First-principles data

With DFT (r2SCAN), we obtain for ScZr₂Zn (#139) a density of states at the Fermi level of 0.75 per eV per atom. Calculations on Mg₁₄TiZn (#187) with DFT (r2SCAN) yield a density of states at the Fermi level of 0.44 per eV per atom.